Calculated properties

Task: estimate the LDA result for a (110)-oriented Au2Ti surface (I4/mmm, no. 139) (9.7 Å thick film).
Answer: density of states within about 0.2 eV of the Fermi level 0.782 states/eV per atom and largest spin moment on one atom 0.002 μB

Task: estimate the LDA result for the (010) surface of HfTiN2 (C2/m) (6.1 Å film).
Answer: density of states within about 0.2 eV of the Fermi level 0.451 states/eV per atom

Q: What does PW91 give for a (11-20)-oriented MoW6 surface (R-3, no. 148) (11.9 Å thick film)?
A: The density of states within about 0.2 eV of the Fermi level is 0.667 states/eV per atom.

Q: What does PBEsol give for a (10-10)-oriented anti-NiAs-type NbN surface (10.3 Å thick film)?
A: The density of states within about 0.2 eV of the Fermi level is 0.513 states/eV per atom.

Q: What does PBE give for a (100)-oriented Ni2CoSi6 surface (Immm, no. 71) (3.8 Å thick film) (remark: doubtful)?
A: The density of states within about 0.2 eV of the Fermi level is 0.343 states/eV per atom.

Task: estimate the LDA result for the (100) surface of B19 TiPt (Pmma) (11.4 Å film).
Answer: density of states within about 0.2 eV of the Fermi level 1.021 states/eV per atom

Q: What does PBE give for ordered Hf0.5Ti1.5N (Amm2, no. 38)?
A: The density of states within about 0.2 eV of the Fermi level is 0.474 states/eV per atom.

Task: estimate the LDA result for the (110) surface of L10 NiZn (P4/mmm) (11.5 Å film) (remark: doubtful).
Answer: density of states within about 0.2 eV of the Fermi level 0.358 states/eV per atom